Calculated properties

A complex of hydrogen in an interstitial position and chlorine at the selenium position in zinc-blende ZnSe (charge 0, atom: Se with 4 Zn at 2.44 to 2.47 Å, 4.0 Å from the defect) was studied in PBEsol ΔSCF on r2SCAN geometries (remark: such values missed their lab check, which had only other elements), where its Se 3d core-level binding energy shift from the defect-free crystal equals 0.09 eV.